Within r2SCAN (VASP), Ca on Ga's site at the intrinsic stacking fault on (111) in gallium phosphide (space group F-43m, cubic) (charge state -1) is found to have a Q_Bader(Ca), site nearest the fault plane of 1.4 e, a d_min(Ca–P) at the site closest to the fault plane of 2.667 Å, a distance of the Ca atom from its nominal position when occupying the site nearest the fault plane of 0.10 Å, a QTAIM charge of Ca at a site remote from the fault of 1.4 e, a minimum Ca–P distance far from the fault plane of 2.657 Å and a Ca off-site displacement (far from the fault plane) of 0.04 Å.
the aqueous conversion of [Sn(C3H2O4)(OH)2(H2O)2] (octahedral, singlet, ligand bound by 2 carboxyl O) to [Sn(C3H3O4)(OH)3(H2O)2] (octahedral, singlet, ligand bound by 1 carboxyl O, protonated at carboxyl O) (balanced by liquid water; ligand, in any protonation state: malonate) was studied in ωB97M-V/SMD//B3LYP-D4 with no outer waters (remark: not checked against measurements), where its standard Gibbs free energy change at 25 °C equals 13.6 kJ mol⁻¹.
Zr in place of one Si atom 4.6 Å below the Si-terminated NiSi2(111) surface was studied in rev-vdW-DF2, where its height of Zr relative to the top atomic plane of the clean surface equals -4.52 Å, its deviation of the zirconium atom from the regular lattice position equals 0.09 Å, its Zr–Ni nearest-neighbour distance equals 2.48 Å, its Zr–Si nearest-neighbour distance equals 2.76 Å, its q_Bader(Zr) equals 1.39 e and its largest atomic displacement in the host lattice equals 0.31 Å.
The point defect Mn(i) in bixbyite indium oxide was studied in hybrid DFT (HSE06) (remark: this charge state isn't settled), where its d_min(Mn–O), q = +4 equals 1.88 Å, its d_min(Mn–O), q = +3 equals 1.91 Å and its d_min(Mn–O), q = +2 equals 2.12 Å.
a T-phase (P42/nmc) HfO2 (100) film with 7 layers of metal ions and vacuum on both sides (indices defined for lattice constants 3.6, 3.6, 5.2 Å, nothing adsorbed) was studied in r2SCAN on r2SCAN+rVV10 geometries (remark: not checked against measurements), where its E_surf (mean of both faces) equals 1.58 J m⁻², its ΔE_tot w.r.t. the bulk P21/c phase equals 666.5 meV per cation, its polymorph energy of the bulk from which the slab was cut, measured from the monoclinic (P21/c) bulk equals 147.5 meV per cation and its magnitude of the vacuum-level offset between the two faces equals 0.00 eV.
the aqueous equilibrium [NbO(OH)4(H2O)]⁻ + C2H2O4 ⇌ [NbO(C2O4)(OH)2(H2O)]⁻ + 2 H2O (ligand, in any protonation state: oxalate) was studied in LC-ωPBE-D3(BJ)/SMD//B3LYP-D4 with no outer waters (remark: not checked against measurements, and ωB97M-V/SMD's mean absolute error on binding constants is 8.1 log units), where its log K at 25 °C equals 19.9.
Within transition-state theory on optB88-vdW//r2SCAN+rVV10, the reaction N-H* + Ru(EtCp)2 → N-Ru(EtCp)* + EtCpH (Ru(EtCp)2 = bis(ethylcyclopentadienyl)ruthenium) at a full inhibitor layer of HCOOH (bound by HCOOH + NH2* → CHO2* + NH3; 4.3 per nm²), less one molecule per cell, on a-Si3N4 surface bearing 4.3 NH2 groups and 4.3 NH groups per nm² (lateral cell area 1.16 nm², under 10 Pa of gas) (remark: not checked against measurements; an unconfirmed saddle; crowded by its periodic images; its edge-sharing tetrahedra may be unusually reactive; one patch of a glass that a learned potential made; the slab has a lower form; with estimated vibrations) is found to have a kB T² d ln k/dT for the reaction from the adsorbed state at 250 °C of 2.76 eV and a log10 of the first-order rate constant for reaction of the adsorbed species, in s⁻¹, at 250 °C of -13.6.
Within TASK, a •Si≡Si_2O centre near the interface of Si(001)/SiO2/La:HfO2 (at a depth of 0.5 Å in Si, measured from interface 1 between its upper (001) face and SiO2) (remark: one site in one model; one charge is only metastable; the same calculation in HSE06 failed its lab check) is found to have a +1/0 CTL with respect to the VBM of Si of -0.17 eV.
Within HSE06 on r2SCAN+rVV10 geometries, wurtzite-structure Al0.67Sc0.33N containing 8.33 at.% magnesium and 8.33 at.% hafnium relative to total cations (zero stress, single Al24Sc16Hf4Mg4N48 SQS, lowest-energy unconstrained switching path found, 48 f.u. reversed) (remark: not checked against measurements) is found to have a ΔEsw (switching barrier) of 16.4 meV per formula unit.
An In atom (bonded to 6 O; 3.66 Å from the defect) at an O vacancy holding one H (charge -1; as H on metal; the missing O was bonded to 3 In and 1 Ga; nearest metals Ga at 1.9 Å, In at 2.6 Å, In at 2.7 Å, In at 3.1 Å and Ga at 3.2 Å) in low-density a-InGaZnO4 (ρ = 5.53 g/cm³) was studied in DFT (r2SCAN) (remark: not checked against measurements; a learned potential made the glass; metals trap two of the electrons, and in HSE06 such forms are almost never as stable as charge +1; includes a lasting rearrangement of the glass; without the cell's charged background, about 0.2 eV higher per unit of positive charge; with the core hole its sign may differ), where its initial-state In 1s binding energy relative to the average for indium in the defect-free film equals -0.23 eV and its initial-state In 1s core-level binding energy shift relative to the same atom in the defect-free structure equals 0.00 eV.
Within PBEsol on HSE06 geometries, the point defect O(P) in indium phosphide (charge 0, spin 1/2, about Td symmetry, nucleus: P with 4 In at 2.56 Å, 7.23 Å from the atom with the most spin, mean of 12 alike, the higher in isotropic coupling's size of 2 such) (remark: the isotropic part lacks core polarization; in a test radical the isotropic part was over 25% off the all-electron value) is found to have an isotropic component of the phosphorus-31 hyperfine tensor of 3.48 MHz and a dipolar ³¹P hyperfine coupling T (A∥ = A_iso + 2T) of 0.50 MHz.
Within DFT (r2SCAN), a Ga atom (neighbours O at 1.87, 1.88, 1.88 and 1.88 Å; H at 1.92 Å; nearest metal Zn at 3.02 Å; 1.92 Å from the defect) at interstitial H (charge 0; as H on metal; nearest metals Zn at 1.7 Å, Ga at 1.9 Å, In at 2.9 Å, Ga at 3.1 Å and In at 3.1 Å) in non-crystalline In–Ga–Zn oxide with [In]:[Ga]:[Zn] = 2:2:1 (remark: a learned potential made the glass; the structure isn't a minimum in HSE06; this form is never the stable one in HSE06) is found to have a s-orbital spin population in the atom's PAW sphere of -0.005 electrons, a spin-up minus spin-down p occupancy of the atom's PAW sphere of -0.002 electrons and a d-orbital spin population in the atom's PAW sphere of 0.011 electrons.
Within r2SCAN+rVV10, the reaction O-H* + MoO2Cl2 → O-MoOCl2(OH)* on hydroxylated monoclinic ZrO2(-111), with 4.5 bridging OH per nm² (1.33 nm² cell) (remark: this method missed its lab check on barriers; includes a rearrangement of the surface) is found to have a reaction barrier from the adsorbed state of 1.21 eV.
aqueous [PtCl(OH)3(H2O)2] (octahedral, singlet) was studied in B3LYP-D4/C-PCM with 12 explicit outer waters, where its d_avg(Pt–Cl) equals 2.355 Å, its average Pt–O(hydroxide) bond length equals 2.001 Å, its mean bond length ⟨Pt–Ow⟩ equals 2.067 Å, its no. of H-bonds donated to outer H₂O equals 7 and its nHB accepted from outer-shell waters equals 7.
An O atom (bonded to 2 In and 1 Zn; 3.55 Å from the defect) at interstitial H (charge -1; as a hydroxyl; nearest metals Ga at 2.4 Å, In at 2.8 Å, In at 2.9 Å, In at 3.1 Å and Ga at 3.1 Å) in amorphous In-Ga-Zn oxide (In:Ga:Zn = 3:2:1) was studied in DFT (r2SCAN) (remark: not checked against measurements; a learned potential made the glass; metals trap two of the electrons, and in HSE06 such forms are almost never as stable as charge +1; includes a lasting rearrangement of the glass; without the cell's charged background, about 0.2 eV higher per unit of positive charge; with the core hole its sign may differ), where its initial-state O 1s binding energy relative to the average for oxygen in the defect-free film equals -0.54 eV and its initial-state O 1s core-level binding energy shift relative to the same atom in the defect-free structure equals -0.41 eV.
A C atom (bonded to H, N and C; one of 2 alike) of intact adsorbed pyridine on dried amorphous SiO2, with strained, exposed Si and 1.4 free OH per nm² (coverage 0.69 per nm²) was studied in PBEsol ΔSCF on r2SCAN+rVV10 geometries (remark: its lab check passed, but had no case like this; one small patch, and a learned potential made the glass; the surface is metastable, as it has a lower form; less sure, as electrons probably drifted into a level that the hole pulls down), where its C 1s BE (vs. E_vac of the adsorbate-free surface, one-point calibration to experiment) equals 292.66 eV.